Task: estimate the DFT-r2SCAN result for Mg$_2$P$_2$Se$_6$ (R$\bar{3}$, #148).
Answer: electronic contribution to the dielectric constant from r2SCAN 6.05

Q: What does G0W0@r2SCAN give for NaAsTe2 (Cc)?
A: The minimum direct gap from r²SCAN-based G₀W₀ is 1.62 eV and the smallest vertical gap minus band gap by single-shot GW on r2SCAN orbitals is 0.34 eV.

Task: estimate the DFT-r2SCAN result for NaCrFeAs2 (I-4m2).
Answer: mass density 4.93 g/cm³, E$_{compound}$ − E$_{competing}$ phases 89 meV atom⁻¹, atomisation energy per atom 3.31 eV per atom and electronic density of states at the Fermi level N(E$_F$) 0.43 per eV per atom

Task: estimate the r2SCAN+rVV10 result for cubic antiperovskite Ca$_3$SnN.
Answer: mass density 3.64 g/cm³, atomisation energy per atom 3.97 eV per atom and electronic density of states at the Fermi level N(E$_F$) 0.602 per eV per atom

Q: What does r2SCAN+rVV10 give for AgBr5Cl4 (I4/m)?
A: The net spin moment is 0.00 Bohr magnetons per atom.

Task: estimate the DFT (LDA) result for rock salt HfN (Fm$\bar{3}$m, #225).
Answer: inverse absorption coefficient α⁻¹ at 30.4 nm from time-dependent density functional theory 6.1 nm, inverse absorption coefficient α⁻¹ at 58.4 nm from time-dependent density functional theory 6.7 nm, TDDFT reflectance at 30.4 nm 3.72 % and TDDFT reflectance at 58.4 nm 21.1 %

Task: estimate the DFT-PBEsol result for HfTi$_2$InB$_2$ (R3m, #160).
Answer: ρ(300 K) 45.1 μΩ cm

Task: estimate the DFT-r2SCAN result for CdMo$_3$S$_4$ (P1, #1).
Answer: net spin moment 0.00 Bohr magnetons per atom

Q: What does PBEsol, Reuss's bound at 300 K give for Ho$_2$InGe$_2$ (P4/mbm, #127)?
A: The PBEsol Reuss bulk modulus K$_R$ at 300 K is 72.2 GPa.

Q: What does DFT-r2SCAN give for Nb$_2$N (Pnnm, #58)?
A: The ρ(300 K) is 21.8 μΩ cm.
Measurements on Nb2N (phase not stated) find a resistivity of 142 μΩ cm (293 K).

Task: estimate the DFT-r2SCAN result for KNbB$_2$O$_6$ (Cc, #9).
Answer: calculated smallest direct gap 4.24 eV

Task: estimate the DFT-HSE06 result for CaThAs$_2$ (R$\bar{3}$m, #166).
Answer: net spin moment 0.00 Bohr magnetons per atom